DFT results

crystal; case; theory; remark; result
hydroxylated (-111) surface of monoclinic HfO₂ with 2.3 terminal and 2.3 bridging OH groups per nm²; "Hf atom (in C9H17HfN2; bonded to 2 N and 5 C, and to 2 O of the surface) of the adsorbed product of the step O-H* + HfCp(NMe2)3 → O-Hf(C5H5)(NMe2)2* + HNMe2, 0.76 nm⁻² coverage"; r2SCAN on r2SCAN+rVV10 geometries; the product may have lower forms; "atoms-in-molecules (AIM) charge on Hf in the ground state 2.37 e; final-state Bader charge of Hf, including the core-hole charge 2.34 e; ΔN_Bader of the adsorbate (core-hole state minus ground state, overestimates charge transfer) 0.36"
low-density a-InGaZnO₄ model with ρ = 4.75 g·cm⁻³; "O atom (neighbours Zn at 1.84 Å (which has 4 O), Ga at 1.92 Å (4 O), In at 2.08 Å (5 O); 3.6 Å from the defect) at interstitial H (charge -1; as H on metal; nearest metals Ga at 1.7 Å, In at 2.0 Å, In at 2.4 Å, In at 3.2 Å and Ga at 3.4 Å)"; r2SCAN; "such values missed their lab check; a learned potential made the glass; usually not the lowest form at this charge"; "¹⁷O quadrupole coupling C_Q (eQV_zz/h) 3.63 MHz; quadrupole asymmetry parameter η 0.15"
amorphous In-Ga-Zn oxide (In:Ga:Zn = 2:1:3); "H atom (neighbours Zn at 1.83 Å (which has 4 O), Zn at 1.88 Å (4 O); nearest O at 2.20 and 2.26 Å) with the most spin in its sphere at interstitial H (charge 0; as H on metal; nearest metals Zn at 1.8 Å, Zn at 1.9 Å, Zn at 2.6 Å, Ga at 2.6 Å and Zn at 3.0 Å)"; HSE06 on r2SCAN geometries; "a learned potential made the glass; the structure isn't a minimum in HSE06; this form is never the stable one in HSE06"; s-projected atomic spin population (PAW sphere) 0.262 electrons
reaction Ta(CH₃)₃Cl₂* + H* → Ta(CH₃)₂Cl₂* + CH₄* on Si-terminated TaSi₂(10-12); -; harmonic transition-state theory on RPBE//rev-vdW-DF2; the surface itself rearranges; common logarithm of the rate constant of the back reaction in s⁻¹ per site, at 300 °C and unit coverages -8.3
a free-standing (011) film of 8 cation layers cut from polar orthorhombic (Pca21) ZrO2; polar axis c, with 2 × (OH⁻ added on the positive face and H⁺ added on the negative face) per 38 Å² cell; one-shot HSE06 on r2SCAN+rVV10 orbitals and geometries; "this method missed its lab check; sensitive to the arrangement of H; the k-mesh can miss a band edge"; "depth of the bulk valence band maximum below the vacuum level of the positive polar face 6.61 eV; ionization energy from the bulk VBM at the negative polar surface 6.05 eV"
SiGe (F-43m) with P on 0.926% of the Ge sites (2.2×10²⁰ cm⁻³); ordered alloy, periodic array of neutral dopants, at the undoped r2SCAN lattice, no spin-orbit coupling; r2SCAN; not checked against measurements; E_F − E_CBM 0.102 eV
MoSi₂; step along [1-11] on the (110) surface, C11b structure, unreconstructed, one layer high, from the vicinal (2 1 -1) surface with terraces 5.9 Å wide, third lowest-energy edge termination in PBEsol at midway chemical potentials, whose least coordinated atom is Mo with 5 neighbours, with 1 fewer Si atom per period than the crystal and its terraces would have; r2SCAN+rVV10 on rescaled PBEsol geometries; such dipoles came out smaller than the few measured ones; dipole moment per step-edge period μ_step (positive for a work function decrease) 0.338 D
CO(ads) → C(ads) + O(ads) over Si-terminated NiSi₂ (111); -; RPBE//rev-vdW-DF2; not checked against measurements; energy of reaction with all species adsorbed separately 0.69 eV